Calculated properties

Crystal & Space group & System & Theory & Result \\
\hline
monoclinic TiCrNaS$_{4}$ & Cm, no. 8 & at 2.5 gigapascals & HSE06 hybrid DFT & d$_{max}$ from Cr to its first coordination shell 2.411 Å; volume change -5.343 % \\
TiCrRu5Ir & Amm2 & at 8 GPa & r2SCAN meta-GGA & d$_{max}$ from Cr to its first coordination shell 2.732 Å; volume change -2.567 % \\
orthorhombic CrNb$_{5}$ & Cmmm, no. 65 & - & r2SCAN meta-GGA & d$_{max}$ from Cr to its first coordination shell 2.857 Å \\
Cr2Ir & Cmcm & - & r2SCAN meta-GGA & d$_{max}$ from Cr to its first coordination shell 2.727 Å \\